compound & system & method & remark & result \\
\hline
bare cubic TaN(100), distorted & reaction [C4H9O3P]H* + MoCl5 → [C4H9O3P]MoCl4* + HCl at a full inhibitor layer of butylphosphonic acid (bound by BuPO3H2 → PC4H10O3* + ½ H2; 5.2 per nm²), in-plane cell area 1.54 nm², pressure of the gas 10 Pa & transition-state theory on r2SCAN+rVV10 & not checked against measurements; each molecule is taken to wait as the bound ion; the ideal slab's distortion is peculiar to this cell; with estimated vibrations & log10(k_−1/s⁻¹) for the reverse step at 400 °C 12.6; log10 of the reaction probability per impingement at T = 400 °C -11.0 \\
bare tungsten(110) & reaction HfCp2Cl2 → C10H9Cl2Hf* + H* (by C-H scission; HfCp2Cl2 = dichlorobis(cyclopentadienyl)hafnium) at a full inhibitor layer of butanethiol (bound by BuSH → C4H9S* + ½ H2; 6.1 per nm²), less one molecule per cell,, surface cell area 1.48 nm² & r2SCAN+rVV10 & not checked against measurements; the inhibitors move aside, over an unknown barrier; the reference layer relaxed to a lower form & E$_{TS}$ relative to the separated reactants 1.94 eV; E$_{a}$ from the adsorbed state 2.57 eV; change in transition-state energy on inhibition, inhibited minus uninhibited, most favourable site on each surface 4.27 eV; reaction energy before product desorption, relative to the separated reactants 0.99 eV \\
amorphous Si3N4 with 4.3 NH2 and 4.3 NH per nm², carrying the product of N-H* + Ru(EtCp)(NC4H4) → N-Ru(EtCp)* + pyrrole & H2 adsorbed, surface cell area 1.16 nm² & r2SCAN+rVV10 & one patch of a glass that a learned potential made; the precursor's own reaction is doubtful; the slab has a lower form & shortest hydrogen–nitrogen distance, from the molecule to the surface 2.76 angstrom; Bader charge of the adsorbate -0.01 e \\
hydroxylated ($\bar{1}$11) surface of monoclinic ZrO$_{2}$, with 4.5 bridging OH groups per nm² & reaction Ru(acac)3 → Ru(acac)2* + acac* (Ru(acac)3 = tris(acetylacetonato)ruthenium), surface cell area 1.33 nm² & r2SCAN+rVV10 & not checked against measurements & reaction energy before product desorption, relative to the separated reactants -1.96 eV \\
bare platinum(111) & reaction Ru(acac)3 → C15H20O6Ru* + H* (by C-H scission; Ru(acac)3 = tris(acetylacetonato)ruthenium), surface cell area 1.67 nm² & optB88-vdW//r2SCAN+rVV10 & r2SCAN+rVV10 missed its lab check on barriers; its electronic state is in doubt & E$_{TS}$ relative to the separated reactants -0.98 eV \\
a-HfO$_{2}$ with 6.7 F/nm² & (cyclopentadienyl)tris(dimethylamido)hafnium adsorbed, surface cell area 1.19 nm² & r2SCAN+rVV10 & one patch of a glass that a learned potential made; the slab has a lower form & dipole moment change per cell upon adsorption (positive end outward = positive) 0.86 e Å; zero-point energy (ZPE) contribution to the adsorption energy 0.20 eV; harmonic entropy change of adsorption, ΔS$_{ads}$(250 °C, 1 bar) -292 J/(mol K) \\
Si(100)-(2×1) surface with one OH and one H per dimer and all OH groups aligned on one side of the row & tricarbonyl(trimethylenemethane)ruthenium adsorbed, in-plane cell area 1.18 nm², pressure of the gas 10 Pa & transition-state theory on rev-vdW-DF2//r2SCAN+rVV10 & not checked against measurements & log10 of the equilibrium site occupancy (fraction of sites) by the intact molecule at 250 °C, neglecting reactions -9.3 \\
clean TiN(100) & reaction [C2H5S]* + Mo(CO)6 → [C2H5S]Mo(CO)5* + CO at a full inhibitor layer of ethanethiol (bound by EtSH → C2H5S* + ½ H2; 5.0 per nm²), less one molecule per cell,, surface cell area 1.78 nm² & r2SCAN+rVV10 & not checked against measurements & E$_{TS}$ relative to the separated reactants 0.33 eV; E$_{a}$ from the adsorbed state 1.05 eV \\
native oxide of tungsten, modeled as amorphous WO$_{3}$ with 4.1 OH per nm² & reaction O-[C6H11]* + Ru(EtCp)2 → O-Ru(EtCp)* + [C6H11]EtCp (Ru(EtCp)2 = bis(ethylcyclopentadienyl)ruthenium) at a full inhibitor layer of 3-hexyne (bound by hexyne + H* → C6H11*; 2.7 per nm²), less one molecule per cell,, in-plane cell area 1.46 nm², pressure of the gas 10 Pa & transition-state theory on rev-vdW-DF2//r2SCAN+rVV10 & not checked against measurements; from a constrained structure, not a true saddle; one patch of a glass that a learned potential made; the final products' energy is unknown; with estimated vibrations & log10 of the net rate per site in s⁻¹ at 150 °C, for this reaction in the absence of competing ones -53.9; log10 of the net rate per site in s⁻¹ at 250 °C, for this reaction in the absence of competing ones -43.8; log10 of the net rate per site in s⁻¹ at 350 °C, for this reaction in the absence of competing ones -37.0 \\
bare molybdenum(110) & reaction CoCp(CO)2 → Co(C5H5)(CO)* + CO* (CoCp(CO)2 = dicarbonyl(cyclopentadienyl)cobalt), surface cell area 1.12 nm² & r2SCAN+rVV10 & this method missed its lab check on barriers & E$_{TS}$ relative to the separated reactants -4.26 eV \\
bare copper(111) & reaction Hf(MeCp)2Me2 → C14H19Hf* + H* (by C-H scission; Hf(MeCp)2Me2 = dimethylbis(methylcyclopentadienyl)hafnium) at a full inhibitor layer of butanethiol (bound by BuSH → C4H9S* + ½ H2; 6.1 per nm²), less one molecule per cell,, in-plane cell area 1.48 nm², pressure of the gas 10 Pa & transition-state theory on rev-vdW-DF2//r2SCAN+rVV10 & not checked against measurements; an unconfirmed saddle; with estimated vibrations & activation energy for reaction out of the adsorbed state from the Arrhenius equation at 250 °C 3.00 eV; log10[k(250 °C)/s⁻¹] for the adsorbed precursor state reacting -14.8; log10 of the reaction probability per impingement at T = 250 °C -29.0 \\
amorphous SiO2 with 4.1 OH per nm² & reaction O-H* + Ru(acac)2(CO)2 → O-Ru(acac)(CO)2* + Hacac (Ru(acac)2(CO)2 = bis(acetylacetonato)dicarbonylruthenium) at a full inhibitor layer of (dimethylamino)trimethylsilane (bound by SiMe3(NMe2) + H* → SiC3H9* + C2H7N; 2.8 per nm²), less one molecule per cell,, 1.45 nm² cell, gas at 10 Pa & transition-state theory on optB88-vdW//r2SCAN+rVV10 & not checked against measurements; crowded by its periodic images; from a constrained structure, not a true saddle; one patch of a glass that a learned potential made; the slab has a lower form; the top may be a constrained point on the way into the layer; with estimated vibrations & activation energy for reaction out of the adsorbed state from the Arrhenius equation at 250 °C 0.90 eV; log10[k(250 °C)/s⁻¹] for the adsorbed precursor state reacting 2.4 \\